Computed values

trigonal Cd2ZnS2Se in P3m1, trigonal; PBE; lowest optical phonon at the zone centre (negative if imaginary): 40.28 cm⁻¹
zirconium diselenide (ZrSe2), free-standing 2D crystal; LDA; lowest optical phonon at the zone centre (negative if imaginary): 111.9 cm⁻¹
orthorhombic Hf2TiRuN4 in Pmmm, orthorhombic; PET-OMat-S (machine-learned potential); lowest optical phonon at the zone centre (negative if imaginary): -176.6 cm⁻¹
trigonal InGaAl2Sb4 in P3m1, trigonal, under biaxial strain of -3% in the (0001) plane; PBEsol; lowest optical phonon at the zone centre (negative if imaginary): 22.19 cm⁻¹
GaAlSb2 in R3m, +2.25% shear strain between [1-100] and [11-20]; PBEsol; lowest optical phonon at the zone centre (negative if imaginary): 43.31 cm⁻¹
trigonal WMo2 in P-3m1, trigonal, under biaxial strain of +3.6% in the (0001) plane; PET-OMat-S (machine-learned potential); lowest optical phonon at the zone centre (negative if imaginary): 152.1 cm⁻¹
ZnCl2, sheet, -1% biaxial strain in its plane; revPBE+D3(BJ); lowest optical phonon at the zone centre (negative if imaginary): 120.3 cm⁻¹
rhombohedral SnCdSeTe in R3m, rhombohedral; LDA; lowest optical phonon at the zone centre (negative if imaginary): 67.88 cm⁻¹
Re in P63/mmc, +1% uniaxial strain along [0001]; EAM (force field); lowest optical phonon at the zone centre (negative if imaginary): 86.72 cm⁻¹
trigonal MgZn3S4 in P3m1, trigonal; MACE-MPA-0 (machine-learned potential); lowest optical phonon at the zone centre (negative if imaginary): 52.70 cm⁻¹
H2CdO2, free-standing 2D crystal, biaxially strained in plane by +1%; r2SCAN; lowest optical phonon at the zone centre (negative if imaginary): 223.7 cm⁻¹
wurtzite zinc(II) oxide in P63mc, hexagonal, +0.5% axial strain in the [11-20] direction; Tersoff (force field); lowest optical phonon at the zone centre (negative if imaginary): 122.3 cm⁻¹